Compound, Space group, Case, experiment, Method, Result
tetragonal Ba5Si3, #130, "Sr substitutional on Ba (13-fold site), 1 out of 20", -, SevenNet-0 (machine-learned potential), substitution energy -0.01 eV
orthorhombic Mo2NbS8W, #25, -, -, PBE+D3(BJ), density of states within about 0.4 eV of the Fermi level 0.233 states/eV per atom
BiSb3Se2Te4, -, "neutral Sb-on-Se antisite defect (site 2 of 2) in a sheet, 20-site supercell, all Δμ = 0 relative to the elemental phases", -, PET-OMat-S+D3(BJ) (machine-learned potential), formation energy 0.97 eV
monoclinic S4SnZr, #10, "freestanding sheet, 3-layer slab", -, HSE, calculated smallest direct gap 1.714 eV
CuPt-ordered GaP0.5As0.5, -, "(11-20) surface, thickness t = 7.8 Å", -, PBE0@PBE, ionization potential 5.87 eV
tetragonal tungsten silicide, -, -, "a = 3.2, c = 7.81 Å (C11b), density 9.88 g/cm³ (tetragonal MoSi2 type)", GGA-PBEsol, lattice constant a 3.204 Å; lattice constant c 7.820 Å; density 9.930 g/cm³; mean distance to the nearest neighbour 2.597 Å; shortest distance between two atoms 2.590 Å
trigonal Al6As3NP2, #157, -, -, rVV10, volume 20.2 Å³ per atom
ZrNbN2, P-6m2, "neutral Nb vacancy, 36-atom cell", -, r²SCAN, density of states within about 0.4 eV of the Fermi level 0.364 states/eV per atom